Relaxed structures from a DFT study of W on Ir's site at the 1/2⟨110⟩ 60° dislocation in Ir (Fm-3m)

They can include metastable forms and reference structures, such as a clean host or a free molecule. Learned potentials proposed many of the starting structures, and made any amorphous part.

The defect in the dipole's cell (Ir629W), relaxed in PBEsol with the first 426 atoms held:
630
Lattice="41.2196 0 -0.6772 1.2199 26.5685 0.7014 0 0 8.1259" pbc="T T T"
Ir 24.336 1.26 -0.314
Ir 26.027 3.374 -0.24
Ir 32.51 5.323 -0.163
Ir 27.737 5.492 -0.171
Ir 22.82 5.698 -0.175
Ir 40.429 3.069 -0.131
Ir 37.247 5.254 -0.142
Ir 34.148 7.5 -0.118
Ir 38.822 7.468 -0.115
Ir 29.502 7.641 -0.119
Ir 24.94 7.872 -0.109
Ir 20.484 8.04 -0.073
Ir 35.735 9.694 -0.085
Ir 40.367 9.702 -0.11
Ir 31.114 9.81 -0.072
Ir 26.536 10.019 -0.053
Ir 16.011 7.983 0.024
Ir 21.998 10.23 -0.01
Ir 28.119 12.183 -0.007
Ir 23.564 12.403 0.025
Ir 17.475 10.246 0.074
Ir 19.005 12.484 0.07
Ir 25.146 14.57 0.064
Ir 15.953 14.682 0.139
Ir 20.551 14.695 0.09
Ir 22.118 16.889 0.12
Ir 12.946 10.178 0.213
Ir 14.444 12.432 0.158
Ir 11.351 14.57 0.23
Ir 23.715 19.074 0.159
Ir 11.497 7.925 0.259
Ir 9.859 12.287 0.304
Ir 23.893 25.694 0.313
Ir 8.376 9.992 0.387
Ir 5.27 12.09 0.448
Ir 6.76 14.384 0.36
Ir 2.274 7.549 0.544
Ir 6.922 7.704 0.468
Ir 3.773 9.811 0.503
Ir 2.463 0.949 0.604
Ir 3.997 3.19 0.607
Ir 0.762 5.301 0.563
Ir 5.506 5.436 0.586
Ir 0.671 11.952 0.553
Ir 7.292 1.122 0.678
Ir 8.803 3.365 0.669
Ir 10.305 5.602 0.677
Ir 12.145 1.304 0.775
Ir 17.028 1.386 0.948
Ir 13.699 3.519 0.879
Ir 21.9 1.357 1.022
Ir 18.641 3.585 1.041
Ir 23.597 3.489 1.104
Ir 15.245 5.711 1.092
Ir 34.88 5.274 1.2
Ir 39.614 5.263 1.228
Ir 30.131 5.398 1.186
Ir 25.317 5.599 1.183
Ir 20.22 5.746 1.175
Ir 36.484 7.469 1.239
Ir 41.159 7.496 1.235
Ir 31.819 7.558 1.235
Ir 27.206 7.746 1.238
Ir 18.258 8.008 1.315
Ir 22.705 7.995 1.259
Ir 33.421 9.737 1.276
Ir 38.051 9.682 1.26
Ir 28.818 9.905 1.289
Ir 24.265 10.141 1.319
Ir 19.733 10.259 1.379
Ir 25.842 12.299 1.363
Ir 21.284 12.469 1.398
Ir 22.851 14.649 1.43
Ir 5.482 23.209 1.39
Ir 6.988 25.452 1.382
Ir 13.752 7.978 1.495
Ir 15.216 10.219 1.49
Ir 16.726 12.467 1.462
Ir 13.652 14.636 1.533
Ir 18.251 14.704 1.465
Ir 24.428 16.827 1.468
Ir 15.171 16.891 1.512
Ir 19.802 16.921 1.481
Ir 12.038 19.034 1.535
Ir 16.707 19.131 1.51
Ir 21.382 19.122 1.511
Ir 8.789 21.141 1.481
Ir 13.537 21.285 1.504
Ir 18.272 21.353 1.531
Ir 10.291 23.387 1.456
Ir 15.081 23.522 1.514
Ir 11.82 25.629 1.454
Ir 12.154 12.372 1.579
Ir 9.054 14.484 1.645
Ir 10.546 16.768 1.584
Ir 7.398 18.868 1.626
Ir 23.007 21.306 1.554
Ir 24.653 23.467 1.613
Ir 19.867 23.557 1.579
Ir 16.652 25.742 1.564
Ir 21.483 25.749 1.647
Ir 9.222 7.81 1.74
Ir 10.664 10.097 1.656
Ir 7.565 12.187 1.735
Ir 5.95 16.577 1.71
Ir 6.079 9.893 1.807
Ir 4.466 14.286 1.794
Ir 1.602 3.119 1.934
Ir 3.131 5.362 1.928
Ir 4.603 7.618 1.871
Ir 1.461 9.747 1.895
Ir 2.972 12.011 1.86
Ir 4.875 1.031 1.997
Ir 6.399 3.274 1.99
Ir 7.892 5.521 1.958
Ir 9.719 1.218 2.072
Ir 11.224 3.461 2.081
Ir 14.583 1.353 2.225
Ir 19.468 1.397 2.347
Ir 16.165 3.555 2.34
Ir 12.782 5.647 2.277
Ir 24.336 1.26 2.395
Ir 21.138 3.581 2.435
Ir 26.027 3.374 2.469
Ir 32.51 5.323 2.546
Ir 27.737 5.492 2.538
Ir 17.706 5.741 2.507
Ir 22.82 5.698 2.534
Ir 40.429 3.069 2.577
Ir 37.247 5.254 2.567
Ir 34.148 7.5 2.59
Ir 38.822 7.468 2.594
Ir 29.502 7.641 2.589
Ir 24.94 7.872 2.6
Ir 20.484 8.04 2.636
Ir 35.735 9.694 2.624
Ir 40.367 9.702 2.598
Ir 31.114 9.81 2.636
Ir 16.011 7.983 2.732
Ir 26.536 10.019 2.656
Ir 21.998 10.23 2.698
Ir 28.119 12.183 2.702
Ir 23.564 12.403 2.733
Ir 4.559 25.355 2.693
Ir 17.475 10.246 2.783
Ir 19.005 12.484 2.778
Ir 25.146 14.57 2.772
Ir 15.953 14.682 2.848
Ir 20.551 14.695 2.799
Ir 17.486 16.921 2.847
Ir 22.118 16.889 2.828
Ir 6.395 21.055 2.807
Ir 11.166 21.22 2.848
Ir 7.888 23.301 2.78
Ir 12.688 23.464 2.837
Ir 9.407 25.544 2.772
Ir 12.946 10.178 2.922
Ir 14.444 12.432 2.867
Ir 11.351 14.57 2.938
Ir 12.857 16.839 2.896
Ir 9.711 18.96 2.923
Ir 14.371 19.093 2.871
Ir 19.045 19.142 2.863
Ir 23.715 19.074 2.867
Ir 15.905 21.333 2.87
Ir 20.639 21.343 2.898
Ir 17.475 23.554 2.904
Ir 14.233 25.7 2.857
Ir 11.497 7.925 2.968
Ir 9.859 12.287 3.013
Ir 8.244 16.68 2.993
Ir 22.258 23.529 2.953
Ir 23.893 25.694 3.022
Ir 19.07 25.762 2.969
Ir 8.376 9.992 3.096
Ir 6.76 14.384 3.069
Ir 5.106 18.754 3.079
Ir 6.922 7.704 3.177
Ir 3.773 9.811 3.212
Ir 5.27 12.09 3.156
Ir 2.463 0.949 3.312
Ir 3.997 3.19 3.316
Ir 0.762 5.301 3.272
Ir 5.506 5.436 3.295
Ir 2.274 7.549 3.253
Ir 0.671 11.952 3.262
Ir 7.292 1.122 3.386
Ir 8.803 3.365 3.377
Ir 10.305 5.602 3.386
Ir 12.145 1.304 3.484
Ir 13.699 3.519 3.587
Ir 17.028 1.386 3.657
Ir 21.9 1.357 3.731
Ir 18.641 3.585 3.749
Ir 23.597 3.489 3.813
Ir 15.245 5.711 3.801
Ir 34.88 5.274 3.908
Ir 39.614 5.263 3.937
Ir 30.131 5.398 3.894
Ir 25.317 5.599 3.892
Ir 20.22 5.746 3.883
Ir 36.484 7.469 3.947
Ir 41.159 7.496 3.944
Ir 31.819 7.558 3.943
Ir 27.206 7.746 3.947
Ir 18.258 8.008 4.023
Ir 22.705 7.995 3.968
Ir 33.421 9.737 3.985
Ir 38.051 9.682 3.968
Ir 28.818 9.905 3.998
Ir 24.265 10.141 4.028
Ir 19.733 10.259 4.088
Ir 25.842 12.299 4.071
Ir 21.284 12.469 4.106
Ir 22.851 14.649 4.139
Ir 5.482 23.209 4.098
Ir 6.988 25.452 4.091
Ir 13.752 7.978 4.203
Ir 15.216 10.219 4.199
Ir 16.726 12.467 4.17
Ir 13.652 14.636 4.241
Ir 18.251 14.704 4.174
Ir 24.428 16.827 4.177
Ir 15.171 16.891 4.221
Ir 19.802 16.921 4.19
Ir 12.038 19.034 4.244
Ir 16.707 19.132 4.218
Ir 21.382 19.122 4.219
Ir 8.789 21.141 4.19
Ir 13.537 21.285 4.213
Ir 18.272 21.353 4.239
Ir 10.291 23.387 4.164
Ir 15.081 23.522 4.222
Ir 11.82 25.629 4.163
Ir 12.154 12.372 4.288
Ir 10.546 16.768 4.292
Ir 7.398 18.868 4.335
Ir 23.007 21.306 4.263
Ir 24.653 23.467 4.322
Ir 19.867 23.557 4.287
Ir 16.652 25.742 4.273
Ir 9.222 7.81 4.449
Ir 10.664 10.097 4.365
Ir 7.565 12.187 4.444
Ir 9.054 14.484 4.353
Ir 5.95 16.577 4.419
Ir 21.483 25.749 4.355
Ir 6.079 9.893 4.516
Ir 4.466 14.286 4.503
Ir 1.602 3.119 4.642
Ir 3.131 5.362 4.637
Ir 4.603 7.618 4.579
Ir 1.461 9.747 4.604
Ir 2.972 12.011 4.569
Ir 4.875 1.031 4.705
Ir 6.399 3.274 4.699
Ir 7.892 5.521 4.667
Ir 9.719 1.218 4.78
Ir 11.224 3.461 4.79
Ir 14.583 1.353 4.933
Ir 16.165 3.555 5.048
Ir 12.782 5.647 4.985
Ir 24.336 1.26 5.103
Ir 19.468 1.397 5.056
Ir 21.138 3.581 5.144
Ir 26.027 3.374 5.178
Ir 27.737 5.492 5.246
Ir 17.706 5.741 5.216
Ir 22.82 5.698 5.243
Ir 40.429 3.069 5.286
Ir 32.51 5.323 5.254
Ir 37.247 5.254 5.275
Ir 34.148 7.5 5.299
Ir 38.822 7.468 5.302
Ir 29.502 7.641 5.298
Ir 24.94 7.872 5.308
Ir 20.484 8.04 5.344
Ir 35.735 9.694 5.333
Ir 40.367 9.702 5.307
Ir 31.114 9.81 5.345
Ir 16.011 7.983 5.441
Ir 26.536 10.019 5.365
Ir 21.998 10.23 5.407
Ir 28.119 12.183 5.411
Ir 23.564 12.403 5.442
Ir 4.559 25.355 5.402
Ir 17.475 10.246 5.492
Ir 19.005 12.484 5.487
Ir 25.146 14.57 5.481
Ir 20.551 14.695 5.508
Ir 22.118 16.889 5.537
Ir 6.395 21.055 5.516
Ir 7.888 23.301 5.489
Ir 12.688 23.464 5.546
Ir 9.407 25.544 5.481
Ir 12.946 10.178 5.63
Ir 14.444 12.432 5.576
Ir 11.351 14.57 5.647
Ir 15.953 14.682 5.556
Ir 12.857 16.839 5.605
Ir 17.486 16.921 5.556
Ir 9.711 18.96 5.631
Ir 14.371 19.093 5.58
Ir 19.045 19.142 5.572
Ir 23.715 19.074 5.576
Ir 11.166 21.22 5.557
Ir 15.905 21.333 5.579
Ir 20.639 21.343 5.607
Ir 17.475 23.554 5.613
Ir 14.233 25.7 5.565
Ir 11.497 7.925 5.676
Ir 9.859 12.287 5.722
Ir 8.244 16.68 5.702
Ir 22.258 23.529 5.662
Ir 23.893 25.694 5.73
Ir 19.07 25.762 5.678
Ir 8.376 9.992 5.804
Ir 6.76 14.384 5.778
Ir 5.106 18.754 5.788
Ir 6.922 7.704 5.885
Ir 3.773 9.811 5.921
Ir 5.27 12.09 5.865
Ir 2.463 0.949 6.021
Ir 3.997 3.19 6.024
Ir 0.762 5.301 5.981
Ir 5.506 5.436 6.003
Ir 2.274 7.549 5.961
Ir 0.671 11.952 5.971
Ir 7.292 1.122 6.095
Ir 8.803 3.365 6.086
Ir 10.305 5.602 6.094
Ir 12.145 1.304 6.192
Ir 13.699 3.519 6.296
Ir 17.028 1.386 6.366
Ir 21.9 1.357 6.439
Ir 23.597 3.489 6.521
Ir 18.641 3.585 6.458
Ir 15.245 5.711 6.509
Ir 34.88 5.274 6.617
Ir 39.614 5.263 6.645
Ir 30.131 5.398 6.603
Ir 25.317 5.599 6.6
Ir 20.22 5.746 6.592
Ir 36.484 7.469 6.656
Ir 41.159 7.496 6.652
Ir 31.819 7.558 6.652
Ir 27.206 7.746 6.655
Ir 18.258 8.008 6.732
Ir 22.705 7.995 6.677
Ir 33.421 9.737 6.694
Ir 38.051 9.682 6.677
Ir 28.818 9.905 6.707
Ir 24.265 10.141 6.737
Ir 19.733 10.259 6.796
Ir 25.842 12.299 6.78
Ir 21.284 12.469 6.815
Ir 22.851 14.649 6.848
Ir 5.482 23.209 6.807
Ir 6.988 25.452 6.799
Ir 13.752 7.978 6.912
Ir 15.216 10.219 6.908
Ir 16.726 12.467 6.879
Ir 18.251 14.704 6.882
Ir 24.428 16.827 6.886
Ir 15.171 16.891 6.929
Ir 19.802 16.921 6.899
Ir 16.707 19.132 6.927
Ir 21.382 19.122 6.928
Ir 8.789 21.141 6.899
Ir 13.537 21.285 6.922
Ir 18.272 21.353 6.948
Ir 10.291 23.387 6.873
Ir 15.081 23.522 6.931
Ir 11.82 25.629 6.871
Ir 12.154 12.372 6.997
Ir 13.652 14.636 6.95
Ir 10.546 16.768 7.001
Ir 7.398 18.868 7.043
Ir 12.038 19.034 6.952
Ir 23.007 21.306 6.971
Ir 24.653 23.467 7.03
Ir 19.867 23.557 6.996
Ir 16.652 25.742 6.982
Ir 10.664 10.097 7.074
Ir 9.054 14.484 7.062
Ir 5.95 16.577 7.128
Ir 21.483 25.749 7.064
Ir 9.222 7.81 7.158
Ir 6.079 9.893 7.224
Ir 7.565 12.187 7.153
Ir 4.466 14.286 7.211
Ir 3.131 5.362 7.346
Ir 4.603 7.618 7.288
Ir 1.461 9.747 7.313
Ir 2.972 12.011 7.277
Ir 4.875 1.031 7.414
Ir 1.602 3.119 7.351
Ir 6.399 3.274 7.407
Ir 7.892 5.521 7.376
Ir 9.719 1.218 7.489
Ir 11.224 3.461 7.498
Ir 14.583 1.353 7.642
Ir 12.782 5.647 7.694
Ir 19.468 1.397 7.765
Ir 16.165 3.555 7.757
Ir 21.138 3.581 7.852
Ir 17.706 5.741 7.925
Ir 4.559 25.355 8.11
Ir 6.395 21.055 8.225
Ir 7.888 23.301 8.198
Ir 9.407 25.544 8.19
Ir 12.857 16.839 8.313
Ir 17.486 16.921 8.265
Ir 9.711 18.96 8.34
Ir 14.371 19.093 8.289
Ir 19.045 19.142 8.28
Ir 11.166 21.22 8.266
Ir 15.905 21.333 8.287
Ir 20.639 21.343 8.316
Ir 12.688 23.464 8.254
Ir 17.475 23.554 8.321
Ir 14.233 25.7 8.274
Ir 8.244 16.68 8.411
Ir 22.258 23.529 8.371
Ir 19.07 25.762 8.387
Ir 5.106 18.754 8.497
Ir 34.022 0.871 -0.261
Ir 29.193 1.037 -0.291
Ir 38.853 0.858 -0.189
Ir 35.644 3.057 -0.192
Ir 30.855 3.17 -0.223
Ir 37.292 11.902 -0.064
Ir 38.823 14.135 -0.054
Ir 40.335 16.383 -0.076
Ir 41.8 18.629 -0.055
Ir 32.692 11.982 -0.033
Ir 34.264 14.157 0.003
Ir 29.707 14.349 0.036
Ir 35.819 16.357 0.026
Ir 31.285 16.506 0.08
Ir 26.727 16.74 0.108
Ir 32.862 18.648 0.142
Ir 37.283 18.631 0.101
Ir 28.341 18.902 0.158
W 35.267 20.835 0.213
Ir 30.197 21.046 0.211
Ir 25.381 21.24 0.206
Ir 40.233 20.884 0.273
Ir 36.8 22.998 0.329
Ir 31.91 23.151 0.285
Ir 27.057 23.379 0.269
Ir 28.734 25.496 0.338
Ir 3.663 16.476 0.445
Ir 38.499 25.238 0.435
Ir 33.604 25.275 0.367
Ir 2.171 14.211 0.516
Ir 41.776 23.071 0.469
Ir 36.432 0.848 1.122
Ir 31.61 0.942 1.073
Ir 26.767 1.149 1.052
Ir 33.252 3.098 1.143
Ir 28.448 3.264 1.122
Ir 38.035 3.05 1.188
Ir 34.992 11.923 1.308
Ir 39.59 11.914 1.265
Ir 30.4 12.071 1.334
Ir 36.546 14.124 1.331
Ir 41.102 14.162 1.254
Ir 38.075 16.366 1.335
Ir 3.974 20.986 1.34
Ir 2.13 25.278 1.272
Ir 31.983 14.233 1.375
Ir 27.43 14.466 1.406
Ir 33.553 16.394 1.411
Ir 39.537 18.627 1.401
Ir 29.012 16.631 1.451
Ir 35.065 18.567 1.5
Ir 30.616 18.785 1.508
Ir 26.036 19 1.513
Ir 32.679 20.937 1.565
Ir 37.754 20.867 1.587
Ir 27.772 21.152 1.562
Ir 34.361 23.028 1.644
Ir 29.479 23.271 1.629
Ir 39.316 23.034 1.739
Ir 36.032 25.219 1.743
Ir 31.169 25.38 1.703
Ir 26.309 25.604 1.682
Ir 40.911 25.24 1.85
Ir 0.052 0.888 1.906
Ir 1.383 16.411 1.884
Ir 2.838 18.653 1.85
Ir 34.022 0.876 2.446
Ir 29.19 1.039 2.416
Ir 1.488 20.937 2.428
Ir 38.85 0.856 2.52
Ir 35.644 3.059 2.516
Ir 30.856 3.166 2.487
Ir 37.292 11.902 2.645
Ir 40.337 16.382 2.632
Ir 41.802 18.625 2.649
Ir 32.692 11.98 2.676
Ir 38.823 14.136 2.653
Ir 34.263 14.151 2.711
Ir 29.708 14.349 2.745
Ir 35.825 16.327 2.739
Ir 3.051 23.118 2.664
Ir 31.285 16.506 2.79
Ir 26.726 16.74 2.816
Ir 37.298 18.581 2.804
Ir 32.852 18.642 2.852
Ir 28.338 18.901 2.865
Ir 35.255 20.864 2.89
Ir 30.156 21.046 2.926
Ir 25.384 21.241 2.915
Ir 40.278 20.886 2.993
Ir 36.842 23.021 3.05
Ir 31.91 23.148 2.993
Ir 27.058 23.38 2.976
Ir 28.734 25.496 3.046
Ir 38.467 25.215 3.136
Ir 33.59 25.294 3.086
Ir 2.171 14.211 3.224
Ir 3.663 16.476 3.153
Ir 41.796 23.078 3.181
Ir 36.432 0.847 3.829
Ir 31.61 0.94 3.785
Ir 26.767 1.149 3.761
Ir 28.446 3.264 3.831
Ir 38.035 3.049 3.896
Ir 33.252 3.099 3.852
Ir 34.991 11.922 4.017
Ir 39.59 11.917 3.974
Ir 30.4 12.072 4.043
Ir 36.547 14.118 4.042
Ir 41.103 14.162 3.963
Ir 38.084 16.359 4.046
Ir 3.969 20.986 4.049
Ir 2.137 25.282 3.98
Ir 31.984 14.235 4.083
Ir 27.43 14.465 4.114
Ir 33.555 16.399 4.121
Ir 39.544 18.626 4.108
Ir 29.012 16.631 4.16
Ir 35.076 18.579 4.192
Ir 30.613 18.786 4.217
Ir 26.034 18.999 4.222
Ir 32.638 20.93 4.277
Ir 37.794 20.858 4.291
Ir 27.764 21.152 4.273
Ir 29.472 23.274 4.339
Ir 34.343 23.043 4.361
Ir 31.162 25.38 4.412
Ir 26.31 25.604 4.391
Ir 39.325 23.042 4.45
Ir 36.024 25.219 4.45
Ir 0.051 0.889 4.614
Ir 1.384 16.41 4.593
Ir 2.839 18.651 4.559
Ir 40.915 25.243 4.556
Ir 29.19 1.039 5.127
Ir 1.497 20.937 5.142
Ir 34.022 0.874 5.157
Ir 38.851 0.857 5.228
Ir 35.644 3.058 5.225
Ir 30.856 3.167 5.193
Ir 40.338 16.381 5.343
Ir 37.292 11.902 5.353
Ir 32.692 11.98 5.385
Ir 38.823 14.135 5.364
Ir 34.263 14.152 5.42
Ir 35.825 16.335 5.433
Ir 41.803 18.623 5.361
Ir 3.049 23.121 5.373
Ir 29.708 14.349 5.453
Ir 31.285 16.506 5.498
Ir 26.726 16.74 5.525
Ir 37.298 18.585 5.51
Ir 32.853 18.642 5.559
Ir 28.337 18.902 5.577
Ir 30.155 21.044 5.621
Ir 25.384 21.24 5.623
Ir 35.255 20.88 5.671
Ir 40.276 20.883 5.682
Ir 36.846 23.031 5.745
Ir 31.907 23.146 5.701
Ir 27.057 23.38 5.687
Ir 38.469 25.218 5.848
Ir 33.587 25.294 5.776
Ir 28.735 25.496 5.756
Ir 2.171 14.211 5.933
Ir 3.663 16.476 5.862
Ir 41.788 23.079 5.888
Ir 36.432 0.848 6.537
Ir 31.611 0.941 6.495
Ir 26.767 1.149 6.47
Ir 28.448 3.264 6.54
Ir 33.252 3.098 6.562
Ir 38.035 3.05 6.605
Ir 34.992 11.923 6.726
Ir 39.59 11.914 6.683
Ir 41.102 14.162 6.672
Ir 2.136 25.282 6.69
Ir 30.4 12.071 6.751
Ir 36.545 14.124 6.752
Ir 31.982 14.234 6.792
Ir 27.43 14.466 6.823
Ir 33.554 16.395 6.831
Ir 38.077 16.364 6.756
Ir 39.535 18.637 6.823
Ir 3.966 20.986 6.755
Ir 29.012 16.632 6.868
Ir 35.071 18.562 6.875
Ir 30.618 18.787 6.925
Ir 26.035 19 6.931
Ir 32.679 20.941 6.987
Ir 37.753 20.879 6.999
Ir 27.77 21.152 6.984
Ir 29.477 23.27 7.049
Ir 34.369 23.031 7.087
Ir 31.168 25.38 7.121
Ir 26.31 25.604 7.099
Ir 39.317 23.043 7.16
Ir 36.034 25.221 7.161
Ir 0.053 0.889 7.322
Ir 1.383 16.411 7.304
Ir 2.838 18.653 7.269
Ir 40.915 25.243 7.264
Ir 1.48 20.938 7.847
Ir 3.046 23.117 8.083
